When the reaction Ru(cymene)(tmm)* + O* → Ru(CH2C(CH)CH2)(cymene)* + OH* on Ru(0001) precovered with 7.5 O per nm² (1.59 nm² cell, cymene: p-cymene, tmm: trimethylenemethane) is calculated with RPBE//rev-vdW-DF2 (remark: the clean surface's cell may differ in width), the ΔΔE_TS (covered − clean, each vs. gas phase) is 0.63 eV.

We ran RPBE//rev-vdW-DF2 on the reaction Rh(C2H4)2(acac)* → Rh(CH3C(O)CHC(CH2)O)(C2H4)2* + H* on Rh(111) precovered with 11.4 Al per nm² (1.57 nm² cell, acac: acetylacetonate) (remark: the layer has a lower arrangement that the search missed; the barrier may be far too high, as the path may not begin at the reactant's lowest pose; the surface itself rearranges; the search may have missed a lower arrangement of the layer; the clean surface's value is doubtful; it binds differently on the clean surface) and found that its ΔΔE_TS (covered − clean, each vs. gas phase) is -1.49 eV.

When the reaction Mo((CH3)3CN)2Cl2* → Mo((CH3)3CN)2Cl* + Cl* on Mo(110) precovered with 6.8 Cl per nm² (cell cross-section 1.75 nm^2) is calculated with r2SCAN+rVV10//rev-vdW-DF2 (remark: the same calculation in rev-vdW-DF2 missed its lab check on clean surfaces' barriers; an earlier saddle may be higher; the clean surface's value is doubtful), the ΔΔE_TS (covered − clean, each vs. gas phase) is 4.06 eV.

We ran rev-vdW-DF2 on the dissociation of adsorbed Si3H8 into adsorbed SiH3SiH2SiH2 and H on F-covered, Si-terminated tetragonal WSi2(112) (14.5 F nm⁻²) (cell cross-section 1.24 nm^2) (remark: this method missed its lab check on clean surfaces' barriers; the layer has a lower arrangement that the search missed; the surface itself rearranges; counts from the reactant's rearranged layer; the top may be too high, as its layer is in a higher form than the reactant's; may include a further rebuilding of the surface; it binds differently on the clean surface) and found that its ΔΔE_TS (covered − clean, each vs. gas phase) is 1.56 eV.

When the reaction AlCl3* → AlCl2* + Cl* on Al-terminated θ-CuAl2(001) precovered with 2.2 dmap per nm² (1.83 nm² cell, dmap: 1-dimethylamino-2-propoxide) is calculated with RPBE//rev-vdW-DF2 (remark: the layer rearranges into a higher form than its reference, and a lower one may exist; the clean surface's cell may differ in width), the ΔΔE_TS (covered − clean, each vs. gas phase) is 1.25 eV.

When H2O* → OH* + H* on acac-precovered Ir(211) (1.6 acac/nm²) (1.82 nm² cell, acac: acetylacetonate) is calculated with optB88-vdW//rev-vdW-DF2 (remark: the same calculation in rev-vdW-DF2 missed its lab check on clean surfaces' barriers; the layer has a lower arrangement that the search missed; counts from the reactant's rearranged layer; the top may be too high, as its layer is in a higher form than the reactant's; the search may have missed a lower arrangement of the layer; the clean surface's cell may differ in width), the ΔΔE_TS (covered − clean, each vs. gas phase) is 0.04 eV.

When the reaction CHC* → C2* + H* on Ru/Si-terminated CsCl-type RuSi(110) precovered with 14.4 Si per nm² (0.97 nm² cell) is calculated with optB88-vdW//rev-vdW-DF2 (remark: the same calculation in rev-vdW-DF2 missed its lab check on clean surfaces' barriers; the barrier may be too high, as the path starts above the reactants' lowest state; the surface itself rearranges), the ΔΔE_TS (covered − clean, each vs. gas phase) is 0.22 eV.

We ran r2SCAN+rVV10//rev-vdW-DF2 on AlCl3* → AlCl2* + Cl* on RuAl(100), Al-terminated, 1.9 PF3 nm⁻² precoverage (cell cross-section 1.07 nm^2) (remark: the same calculation in rev-vdW-DF2 missed its lab check on clean surfaces' barriers; the clean surface's value is doubtful) and found that its ΔΔE_TS (covered − clean, each vs. gas phase) is -0.08 eV.